r2SCAN predicts that θ-aluminum(III) oxide (remark: with most of the surface rearranged) has an elongation of the crystal's equilibrium form of 1.1, a flatness of the equilibrium crystal habit of 1.413, a relative area of the most exposed facet family in the Wulff construction of 47 %, a mean specific surface energy of the Wulff polyhedron of 1.05 J m⁻², a 5 nm particle formation energy of -3.197 eV atom⁻¹ and an equilibrium crystal shape (ECS) sphericity Ψ of 0.81. Measurements on Al2O3 (phase not stated) find a mean surface energy of 0.905 J/m² (face).

r2SCAN+rVV10 predicts that Bi4Cs2Se7 [P2_1/m] has an elongation of the crystal's equilibrium form of 1.1, a flatness of the equilibrium crystal habit of 1.064, a relative area of the most exposed facet family in the Wulff construction of 18 %, a mean specific surface energy of the Wulff polyhedron of 0.37 J m⁻², a 5 nm particle formation energy of -0.661 eV atom⁻¹ and an equilibrium crystal shape (ECS) sphericity Ψ of 0.93.

r2SCAN+rVV10 predicts that Hg4CdS5 [I-4m2] has an elongation of the crystal's equilibrium form of 1, a flatness of the equilibrium crystal habit of 1.29, a mean specific surface energy of the Wulff polyhedron of 0.39 J m⁻², a 5 nm particle formation energy of -0.233 eV atom⁻¹ and an equilibrium crystal shape (ECS) sphericity Ψ of 0.91.

r2SCAN gives WPb2O5 [C2/m] an elongation of the crystal's equilibrium form of 1.1, a flatness of the equilibrium crystal habit of 1.34, a relative area of the most exposed facet family in the Wulff construction of 41 %, a mean specific surface energy of the Wulff polyhedron of 0.33 J m⁻², a 5 nm particle formation energy of -1.825 eV atom⁻¹ and an equilibrium crystal shape (ECS) sphericity Ψ of 0.91.

r2SCAN gives In3Sc9O2 [P-3m1] an elongation of the crystal's equilibrium form of 1, a flatness of the equilibrium crystal habit of 1, a relative area of the most exposed facet family in the Wulff construction of 42 %, a mean specific surface energy of the Wulff polyhedron of 1.23 J m⁻², a 5 nm particle formation energy of -1.063 eV atom⁻¹ and an equilibrium crystal shape (ECS) sphericity Ψ of 0.93.

r2SCAN gives NbZr2C3 [Pnma] an elongation of the crystal's equilibrium form of 1, a flatness of the equilibrium crystal habit of 1.004, a relative area of the most exposed facet family in the Wulff construction of 67 %, a mean specific surface energy of the Wulff polyhedron of 1.56 J m⁻², a 5 nm particle formation energy of -0.707 eV atom⁻¹ and an equilibrium crystal shape (ECS) sphericity Ψ of 0.81.

r2SCAN+rVV10 gives zinc-blende gallium bismide an elongation of the crystal's equilibrium form of 1, a flatness of the equilibrium crystal habit of 1, a mean specific surface energy of the Wulff polyhedron of 0.534 J m⁻², a 5 nm particle formation energy of 0.141 eV atom⁻¹ and an equilibrium crystal shape (ECS) sphericity Ψ of 0.92.

r2SCAN gives NbTi5O12 [C2/m] an elongation of the crystal's equilibrium form of 1.77, a flatness of the equilibrium crystal habit of 1.14, a relative area of the most exposed facet family in the Wulff construction of 42 %, a mean specific surface energy of the Wulff polyhedron of 0.796 J m⁻², a 5 nm particle formation energy of -3.150 eV atom⁻¹ and an equilibrium crystal shape (ECS) sphericity Ψ of 0.81.

r2SCAN gives dizirconium silicide (Zr2Si) [I4/mcm] an elongation of the crystal's equilibrium form of 1, a flatness of the equilibrium crystal habit of 1.06, a mean specific surface energy of the Wulff polyhedron of 2.101 J m⁻², a 5 nm particle formation energy of -0.509 eV atom⁻¹ and an equilibrium crystal shape (ECS) sphericity Ψ of 0.96.

r2SCAN gives PtNiMn2Sb2 [R3m] an elongation of the crystal's equilibrium form of 1.02, a flatness of the equilibrium crystal habit of 1, a relative area of the most exposed facet family in the Wulff construction of 17 %, a mean specific surface energy of the Wulff polyhedron of 1.22 J m⁻², a 5 nm particle formation energy of -0.306 eV atom⁻¹ and an equilibrium crystal shape (ECS) sphericity Ψ of 0.96.

r2SCAN predicts that Zr7Ir2Te2 [Imm2] has an elongation of the crystal's equilibrium form of 1.38, a flatness of the equilibrium crystal habit of 1.11, a relative area of the most exposed facet family in the Wulff construction of 31.6 %, a mean specific surface energy of the Wulff polyhedron of 1.26 J m⁻², a 5 nm particle formation energy of -0.560 eV atom⁻¹ and an equilibrium crystal shape (ECS) sphericity Ψ of 0.92.

r2SCAN+rVV10 predicts that Zn2SiO5 [Imm2] has an elongation of the crystal's equilibrium form of 1.17.